Computed values

| Compound | System | Method | Remark | Standard free energy change ΔG° at 25 °C [kJ mol⁻¹] |
|---|---|---|---|---|
| aqueous conversion of [Hf(C6H4O2)(OH)2(H2O)2] (distorted octahedral, singlet, ligand bound by 2 phenolic O) to [Hf(C6H5O2)(OH)3(H2O)2] (octahedral, singlet, ligand bound by 1 phenolic O, protonated at phenolic O) | balanced by liquid water; ligand, in any protonation state: catecholate | ωB97M-V/SMD//B3LYP-D4 with no outer waters | not checked against measurements | 14.9 |
| aqueous conversion of [Ca(C6H4O2)(H2O)6] (capped octahedral, singlet, ligand bound by 1 phenolic O) to [Ca(C6H4O2)(H2O)5] (capped trigonal prismatic, singlet, ligand bound by 2 phenolic O) | balanced by liquid water; ligand, in any protonation state: catecholate | r²SCAN-D4/SMD//B3LYP-D4 with no outer waters | not checked against measurements | 9.2 |
| aqueous conversion of [CaCl(OH)(H2O)5] (distorted pentagonal bipyramidal, singlet) to [CaCl(OH)(H2O)3] (trigonal bipyramidal, singlet) | balanced by liquid water | r²SCAN-D4/SMD//B3LYP-D4 with no outer waters | not checked against measurements | 17.4 |
| the aqueous conversion of [In(C4H4O5)(H2O)3]⁺ (octahedral, singlet, ligand bound by 1 alcohol OH and 2 carboxyl O, protonated at coordinated alcohol O) to [In(C4H4O5)(H2O)4]⁺ (pentagonal bipyramidal, singlet, ligand bound by 1 alcohol OH and 2 carboxyl O, protonated at coordinated alcohol O) | balanced by liquid water; ligand, in any protonation state: L-malate | ωB97M-V/SMD//B3LYP-D4 with no outer waters | not checked against measurements | 9.7 |